Simulation summary

HISS run on N_O-F complex near the a-SiO2/a-InGaZnO4 interface, 1.3 Å into the a-InGaZnO4 from interface 1 (remark: one site in one model; the glass itself may hold the carrier; includes a wider rearrangement of the stack; an unsure charge correction; its depth differs with its charge; the same calculation in HSE06 missed its lab check) finished: +2/-1 CTL referenced to the VBM of amorphous InGaZnO4 = 3.19 eV, +2/-2 CTL referenced to the VBM of amorphous InGaZnO4 = 3.16 eV